Calculated properties

Task: estimate the DFT (r2SCAN) result for tetragonal Pd5SnGe [P4/mmm, #123].
Answer: average DOS within approximately ±0.2 eV of the Fermi level 0.169 states/eV per atom

Q: What does rVV10 give for Ti2ZrS4Se2 [P3m1]?
A: The average DOS within approximately ±0.2 eV of the Fermi level is 0.215 states/eV per atom.

Q: What does hybrid DFT (HSE06) give for monoclinic Sc4GaPS2 [P2/m, #10]?
A: The average DOS within approximately ±0.2 eV of the Fermi level is 0.192 states/eV per atom.

Task: estimate the DFT (r2SCAN) result for HfPt3B [Pm-3m] (on the lattice of HfRh3B).
Answer: average DOS within approximately ±0.2 eV of the Fermi level 0.680 states/eV per atom

Q: What does MS-PBEl give for cubic VW [Fd-3m, #227] (+0.75% isotropic strain within the (111) plane)?
A: The average DOS within approximately ±0.2 eV of the Fermi level is 0.910 states/eV per atom and the mean magnitude of the group velocity on the Fermi surface is 5.077 10⁵ m/s.

Q: What does optPBE-vdW give for trigonal Pb2TiS3Se3 [P3m1, #156] (cell parameters taken from Sn2TiS3Se3)?
A: The average DOS within approximately ±0.2 eV of the Fermi level is 0.346 states/eV per atom.

Task: estimate the DFT (r2SCAN) result for orthorhombic Ti3MoSi2 [Fmm2, #42] (+2% axial strain along [010] at fixed cross-section).
Answer: average DOS within approximately ±0.2 eV of the Fermi level 0.755 states/eV per atom, elastic strain energy 6.308 meV atom⁻¹ and uniaxial stress (tension positive) 6.399 GPa

Q: What does DFT (PBEsol) give for hexagonal TiCoGe [P-62m, #189] (-1.2% uniaxial deformation along [11-20])?
A: The average DOS within approximately ±0.2 eV of the Fermi level is 0.790 states/eV per atom, the DOS spin polarization near E_F is 2.89 %, the maximum site-projected spin moment is 0.064 μB, the elastic strain energy is 1.318 meV atom⁻¹ and the uniaxial stress (tension positive) is -2.601 GPa.

Q: What does WC give for Sr4AuGa [P4/mmm]?
A: The average DOS within approximately ±0.2 eV of the Fermi level is 0.870 states/eV per atom.

Task: estimate the DFT (LDA) result for HfMoSe3Te [P3m1].
Answer: average DOS within approximately ±0.2 eV of the Fermi level 0.338 states/eV per atom

Q: What does r2SCAN+SOC give for trigonal Zr3C2N [P-3m1, #164]?
A: The average DOS within approximately ±0.2 eV of the Fermi level is 0.167 states/eV per atom.

Q: What does r2SCAN+SOC give for tetragonal LaRuIrGa2 [I-4m2, #119]?
A: The average DOS within approximately ±0.2 eV of the Fermi level is 0.372 states/eV per atom.

Task: estimate the TPSS result for orthorhombic Cr4N [Cmmm, #65].
Answer: average DOS within approximately ±0.2 eV of the Fermi level 1.107 states/eV per atom

Q: What does LAK give for tetragonal Y3Ru2Ni [P4/mmm, #123] (ε_biax = +2% in the (110) plane, all other strains zero)?
A: The average DOS within approximately ±0.2 eV of the Fermi level is 0.451 states/eV per atom.

Task: estimate the MS-PBEl result for rhombohedral Mg2Pt3As [R-3m, #166] (cell parameters taken from Mg2Ni3As).
Answer: average DOS within approximately ±0.2 eV of the Fermi level 0.285 states/eV per atom

Q: What does hybrid DFT (HSE06) give for cubic NiGe [P213, #198] (cell parameters taken from NiSi)?
A: The average DOS within approximately ±0.2 eV of the Fermi level is 0.211 states/eV per atom.